Sr-doped polar orthorhombic HfO2 (Pca2₁) with Sr on 6.25% of cation sites and charge-compensating vacancies on 3.12% of O sites ((111)-oriented film at -2% biaxial strain, single Hf30Sr2O62 special quasirandom structure) was studied in r2SCAN+rVV10, where its mean anion polar displacement (fluorite reference) equals 0.278 Å.